Computed values

Mo3VS8 (Imm2) (+1% uniaxial strain along [001]) was studied in PBE+D3(BJ), where its computed energy gap equals 0.0 eV.
Pd5IrGeSi2 (Amm2) was studied in BLYP, where its computed energy gap equals 0.0 eV.